First-principles data

A surface Ru atom (bonded to 9 Ru, and to I of the adsorbate; 1.2 Å below the adsorbate-free surface's top heavy atom) beside intact adsorbed EtI on Ru(0001), with a quarter layer of O in hcp hollows (2×2) (coverage 0.99 per nm²) was studied in r2SCAN ΔSCF on r2SCAN+rVV10 geometries (remark: its lab check passed, but had no case like this), where its Ru 3d5/2 core-level binding energy relative to EF (calibrated against one experimental peak) equals 279.59 eV, its XPS chemical shift of Ru 3d5/2 from the substrate component equals -0.41 eV, its Ru 3d5/2 CLS in the initial-state approximation, relative to the substrate peak equals -0.39 eV and its final-state component of the Ru 3d5/2 CLS (referenced to the substrate line) equals -0.02 eV.
an O vacancy with added 2 H near the interface of HfO2 on Si(001) (0.3 Å into the amorphous HfO2 from interface 1, the upper (001) face of Si against HfO2) was studied in TASK (remark: one site in one model; shallow levels aren't counted; the passivant doesn't stay bonded at the defect; its depth differs with its charge), where its ground-state charge state in the p-type limit (EF at the Si VBM) equals 2 e and its stable charge state at the Si CBM equals 0.00 e.
Within r2SCAN+rVV10, a 3-atom Sb cluster on W(110) (lowest form found, unreacted with the surface) (remark: this method missed its lab check) is found to have a binding energy per atom relative to isolated adatoms (positive = bound) of -0.17 eV, an energy cost of splitting off one atom as an isolated adatom of -0.28 eV and a mean adsorption energy per atom relative to free atoms (positive = exothermic) of 4.76 eV.
the gas-phase dissociative electron attachment e⁻ + MgH(OEt) → MgH⁻ + OEt was studied in ωB97M-V//ωB97X-D3(BJ) (remark: not checked against measurements; a structure keeps a stray imaginary mode), where its thermochemical reaction threshold ΔE(0 K) equals 3.30 eV.